hexagonal tungsten diselenide (P-6m2, No. 187), conduction electrons by r2SCAN+SOC (remark: The undoped crystal's own electrons and holes change the coefficient by 10 μV/K or more up to 10¹⁸ per cm³ at 900 K, and the second set's often at heavier doping and lower temperature too. Those values hang on the gap, and on giving electrons and holes the same relaxation time. r2SCAN usually makes a gap too narrow. HSE06 gives these bands a gap of 1.42 eV) => S (900 K, doping 1e+18 cm⁻³) -674 μV K⁻¹, S (900 K, doping 1e+19 cm⁻³) -528 μV K⁻¹, S (900 K, doping 1e+20 cm⁻³) -335 μV K⁻¹, S (900 K, doping 1e+21 cm⁻³) -164 μV K⁻¹
rhombohedral CdInAsS (R3m, No. 160), free holes by HSE06+SOC => S (900 K, doping 1e+18 cm⁻³) 534 μV K⁻¹, S (900 K, doping 1e+19 cm⁻³) 386 μV K⁻¹, S (900 K, doping 1e+20 cm⁻³) 212 μV K⁻¹, S (900 K, doping 1e+21 cm⁻³) 90 μV K⁻¹